Formula, System, Functional, Remark, Relative contribution of the named vibration to the band [%]
low-cristobalite SiO2(101) (single-silanol coverage: 4.9 nm⁻²), "band of the bend of OH bonded to Hf and Si (one mode per cell) at the reacting site after the step Hf-O-H* + SiH3(NiPr2) → Hf-O-SiH3* + HNiPr2 (earlier: HfCl4 binds at O-H and loses Cl as HCl, then H2O replaces the grafted group's Cl with OH, releasing HCl (three times)), simulation cell of 1.6 nm²", r²SCAN+rVV10, the product may have lower forms, 48
H-passivated Si(100)-2×1 surface made up of H–Si–Si–H dimers, "band of the rock of CH3 bonded to C (mixed with the C-C stretch of CH3 bonded to C; rock of CH3 bonded to N; the lower in wavenumber of 2 such; 3 modes per cell) at the reacting site after the step Si-H* + Hf(NEtMe)4 → Si-Hf(NEtMe)3* + HNEtMe, simulation cell of 1.2 nm²", r²SCAN+rVV10, the product may have lower forms, 32